{"compound": "BaLaNiRuO6", "space_group": "I-4", "system": "(100) surface, 8.3 Å film", "method": "HSE06", "net spin moment [μ_B/atom]": 0.5}
{"compound": "trigonal Co2Ni3Cu intermetallic", "space_group": "P-3m1, trigonal", "method": "r2SCAN", "net spin moment [μ_B/atom]": 0.9}
{"compound": "rhombohedral potassium hexafluoroosmate(V)", "space_group": "R-3, rhombohedral", "system": "(11-20) slab, 11.3 Å thin film", "method": "HSE06", "net spin moment [μ_B/atom]": 0.4}
{"compound": "cubic MnRhCoSi (manganese rhodium cobalt silicide)", "space_group": "F-43m, cubic", "system": "(110) slab, 8.1 Å thin film", "method": "PBEsol", "net spin moment [μ_B/atom]": 1.1}
{"compound": "rhombohedral europium oxide fluoride", "space_group": "R-3m, rhombohedral", "system": "(0001) slab, 12.8 Å thin film", "method": "WC", "net spin moment [μ_B/atom]": 2.0}
{"compound": "rhombohedral CoPd intermetallic", "space_group": "R-3m, rhombohedral", "system": "(0001) slab, 8.4 Å thin film", "method": "HSE12s", "remark": "doubtful: the cells may be in different spin or electronic states, so their differences needn't come from the stated change", "net spin moment [μ_B/atom]": 1.2}
{"compound": "orthorhombic Co5NiGa6 intermetallic", "space_group": "Cmmm, orthorhombic", "system": "(010) slab, 12.0 Å thin film", "method": "SOGGA", "net spin moment [μ_B/atom]": 0.0}
{"compound": "tetragonal U4Ir4GaSn intermetallic", "space_group": "P4/m, tetragonal", "method": "PBEsol+SOC", "remark": "doubtful", "net spin moment [μ_B/atom]": 0.2}
{"compound": "tetragonal HfNbMn2 intermetallic", "space_group": "P4/mmm, tetragonal", "system": "(110) slab, 6.5 Å thin film", "method": "MVS", "net spin moment [μ_B/atom]": 0.9}
{"compound": "orthorhombic Fe2CoNi3 intermetallic", "space_group": "Cmmm, orthorhombic", "system": "(010) slab, 20.9 Å thin film", "method": "HSE06", "net spin moment [μ_B/atom]": 1.8}
{"compound": "MnB", "space_group": "Cmcm", "system": "(100) surface, 4.4 Å film", "method": "HSE06", "net spin moment [μ_B/atom]": 1.7}
{"compound": "hexagonal PdNi5 intermetallic", "space_group": "P-6m2, hexagonal", "system": "(11-20) slab, 7.6 Å thin film", "method": "PBEsol", "net spin moment [μ_B/atom]": 0.6}
{"compound": "rhombohedral UPt intermetallic", "space_group": "R-3m, rhombohedral", "system": "(11-20) slab, 7.1 Å thin film", "method": "HSE06", "net spin moment [μ_B/atom]": 1.2}
{"compound": "orthorhombic Co4Ni3Pt3 intermetallic", "space_group": "Cmmm, orthorhombic", "method": "HSE06", "net spin moment [μ_B/atom]": 1.2}
{"compound": "trigonal CoNi3Cu2 intermetallic", "space_group": "P3m1, trigonal", "system": "(11-20) slab, 6.2 Å thin film", "method": "HSE06", "net spin moment [μ_B/atom]": 0.8}
{"compound": "tetragonal PrSF", "space_group": "P4/nmm, tetragonal", "method": "HSEsol", "net spin moment [μ_B/atom]": 0.7}
{"compound": "cubic MnCoPtGa intermetallic", "space_group": "F-43m, cubic", "system": "(110) slab, 8.4 Å thin film", "method": "r2SCAN", "net spin moment [μ_B/atom]": 1.3}
{"compound": "cubic Rh2NiAl intermetallic", "space_group": "Fm-3m, cubic", "system": "(110) slab, 4.2 Å thin film", "method": "r²SCAN+SOC", "net spin moment [μ_B/atom]": 0.6}
{"compound": "GdFe2B2", "space_group": "I4/mmm", "method": "TM", "net spin moment [μ_B/atom]": 1.7}
{"compound": "orthorhombic GdYSc2O6 (gadolinium yttrium scandium oxide)", "space_group": "Pmn21, orthorhombic", "method": "HISS", "net spin moment [μ_B/atom]": 0.7}
{"compound": "IrCo2Al intermetallic", "system": "thin film exposing the (110) face, ≈7-Å-thick layer", "method": "LDA", "net spin moment [μ_B/atom]": 0.2}
{"compound": "hexagonal Co12Cu3Pd intermetallic", "space_group": "P-6m2, hexagonal", "method": "PBEsol", "net spin moment [μ_B/atom]": 1.2}
{"compound": "orthorhombic Cs2Ni3S4 (cesium nickel sulfide)", "space_group": "Fmmm, orthorhombic", "system": "(110) slab, 10.1 Å thin film", "method": "r²SCAN+rVV10", "net spin moment [μ_B/atom]": 0.1}
{"compound": "Fe2CoPt3", "system": "(010) film, about 11 Å thick ({110} on the underlying tetragonal axes)", "method": "mBEEF", "net spin moment [μ_B/atom]": 1.6}